tetragonal NaAl₃Ge [#129]
functional: r²SCAN+rVV10
K_0: 56 GPa

Zr3NbAl2 [P-3m1]
functional: r²SCAN
K_0: 118 GPa

Gd8Si4O19 [P1]
functional: r²SCAN
K_0: 122 GPa

ScTi3Ni12 [P-6m2]
functional: r²SCAN
K_0: 200 GPa

cubic HfTaOs₂ [#225]
functional: r²SCAN+rVV10
K_0: 275 GPa

Li3Ni2Al3O8 [C2/m]
functional: r²SCAN+U
K_0: 176 GPa

trigonal KLa₃PdPtTe₃ [#164]
functional: r²SCAN+rVV10
K_0: 46 GPa

cubic antiperovskite Ni₃InC
functional: r²SCAN
K_0: 206 GPa

tetragonal TlLa₂O₂ [#139]
functional: GGA-PBEsol
K_0: 55 GPa

Ga6Ge2BiAs3 [Cm]
functional: r²SCAN
K_0: 60 GPa

hexagonal Mo₃AsTe₃ [#176]
functional: r²SCAN+rVV10
K_0: 74 GPa

monoclinic Ba₃Sr₄Ge₁₃ [#11]
functional: r²SCAN
K_0: 47 GPa